Simulation summary

CaAl2HfO6 (P4/mmm), at 6 GPa by GGA-PBE → lowest optical phonon at the zone centre (negative if imaginary) -207.7 cm⁻¹
orthorhombic MgZnO2 (Pmn2_1), -1% uniaxial strain along [010] by GGA-PBE → lowest optical phonon at the zone centre (negative if imaginary) 112.2 cm⁻¹
tetragonal YGaAl2N4 (P-42m) by SevenNet-l3i5 (machine-learned potential) → lowest optical phonon at the zone centre (negative if imaginary) 146.7 cm⁻¹
In2TeSe (R3m) by PBE+D3(BJ) → lowest optical phonon at the zone centre (negative if imaginary) 35.72 cm⁻¹
tetragonal HfWC2 (P4/mmm) by GGA-PBEsol → lowest optical phonon at the zone centre (negative if imaginary) 143.8 cm⁻¹
orthorhombic TiW (Cmmm), -0.8% biaxial strain in the (010) plane by EAM (force field) → lowest optical phonon at the zone centre (negative if imaginary) 97.73 cm⁻¹
cubic CaSrTi2O6 (Fm-3m) by rigid-ion Morse (force field) → lowest optical phonon at the zone centre (negative if imaginary) -95.88 cm⁻¹
monoclinic Ti2TaVC4 (C2/m) by GFN1-xTB (tight binding) → lowest optical phonon at the zone centre (negative if imaginary) 192.2 cm⁻¹
ErYZnCd (F-43m) by PET-OMat-S (machine-learned potential) → lowest optical phonon at the zone centre (negative if imaginary) 81.19 cm⁻¹
trigonal MgZn3S2Se2 (P3m1), -2.25% uniaxial strain along [0001] by MACE-MPA-0 (machine-learned potential) → lowest optical phonon at the zone centre (negative if imaginary) 43.45 cm⁻¹
Pt3Pd3GeSi2 (P-62m) by PET-OMat-S (machine-learned potential) → lowest optical phonon at the zone centre (negative if imaginary) 46.90 cm⁻¹
tetragonal Mg5ZnSe6 (P4/mmm) by r²SCAN → lowest optical phonon at the zone centre (negative if imaginary) -53.00 cm⁻¹
GaAl2PAs2 (P3m1), +1% uniaxial strain along [0001] by GGA-PBEsol → lowest optical phonon at the zone centre (negative if imaginary) 61.79 cm⁻¹
half-Heusler yttrium palladium bismuthide by r²SCAN → lowest optical phonon at the zone centre (negative if imaginary) 126.9 cm⁻¹
zinc-blende mercury(II) selenide (F-43m), +1.2% biaxial strain in the (001) plane by Stillinger-Weber (force field) → lowest optical phonon at the zone centre (negative if imaginary) 213.8 cm⁻¹
hexagonal PdNiGe (P6_3/mmc) by SevenNet-l3i5 (machine-learned potential) → lowest optical phonon at the zone centre (negative if imaginary) -52.46 cm⁻¹
rhombohedral In6AlSb7 (R3) by SevenNet-l3i5 (machine-learned potential) → lowest optical phonon at the zone centre (negative if imaginary) 36.24 cm⁻¹
rhombohedral CoNiGe4 (R-3m) by PET-OMat-S (machine-learned potential) → lowest optical phonon at the zone centre (negative if imaginary) 74.42 cm⁻¹
Mg7ZnO8 (P2/m), -1.5% biaxial strain in the (010) plane by GGA-PBE → lowest optical phonon at the zone centre (negative if imaginary) 132.7 cm⁻¹, mean electronic relative permittivity 3.345, long-wavelength refractive index (mean over directions) 1.829
hexagonal Eu6ZnIn (P-6m2) by PET-OMat-S (machine-learned potential) → lowest optical phonon at the zone centre (negative if imaginary) -33.89 cm⁻¹
Si3Sb4 (I-43d) by PET-OMat-S (machine-learned potential) → lowest optical phonon at the zone centre (negative if imaginary) 47.70 cm⁻¹
L12 LaPb3 (Pm-3m) by GGA-PBE → lowest optical phonon at the zone centre (negative if imaginary) 55.36 cm⁻¹
hcp Ag (P63/mmc) by GFN1-xTB (tight binding) → lowest optical phonon at the zone centre (negative if imaginary) 64.16 cm⁻¹
wurtzite SiGe (P6_3mc) by LDA → lowest optical phonon at the zone centre (negative if imaginary) 71.02 cm⁻¹
TiSiC2 (P63mc) by PET-MAD-S 1.6+D3(BJ) (machine-learned potential) → lowest optical phonon at the zone centre (negative if imaginary) 128.9 cm⁻¹
Janus SnSSe by PBE+D3(BJ) → lowest optical phonon at the zone centre (negative if imaginary) 142.3 cm⁻¹
tetragonal VF2 (vanadium difluoride) (P4_2/mnm), +0.5% biaxial strain in the (001) plane by GGA-PBEsol → lowest optical phonon at the zone centre (negative if imaginary) 44.33 cm⁻¹
tetragonal Bi2O2Se (bismuth oxyselenide) (I4/mmm), -2.4% uniaxial strain along [001], other dimensions held by PBEsol+D3(BJ) → lowest optical phonon at the zone centre (negative if imaginary) 78.80 cm⁻¹
orthorhombic HfGeO4 (hafnium germanate) (Cmmm) by GGA-PBEsol → lowest optical phonon at the zone centre (negative if imaginary) 132.1 cm⁻¹, mean electronic relative permittivity 4.686, long-wavelength refractive index (mean over directions) 2.165
rhombohedral InGaS3 (R3c) by MACE-MPA-0 (machine-learned potential) → lowest optical phonon at the zone centre (negative if imaginary) 48.25 cm⁻¹
trigonal ScBN2 (P3m1) by GGA-PBEsol → lowest optical phonon at the zone centre (negative if imaginary) 168.5 cm⁻¹, mean electronic relative permittivity 7.728
CdI2-type titanium(IV) telluride by r2SCAN+rVV10 → lowest optical phonon at the zone centre (negative if imaginary) 102.8 cm⁻¹